Computed values

* Ga3AlN2As2 (space group P3m1), on the lattice of In3AlN2As2: r2SCAN (remark: doubtful: the result may have an error that comes from the set-up or the analysis) mean first-shell distance at the Ga site 2.320 Å
* Ga6N3PAs2 (space group P3m1): r2SCAN (remark: doubtful: the result may have an error that comes from the set-up or the analysis) mean first-shell distance at the Ga site 2.155 Å
* intermetallic Y2Ag2Ga3 (space group C2/m): r2SCAN mean first-shell distance at the Ga site 2.671 Å